{"formula": "LiZrGe", "sg": "P4/nmm", "xc": "r2SCAN+D4, from the Fermi surface", "mean plasma energy ħω_p [eV]": 3.95}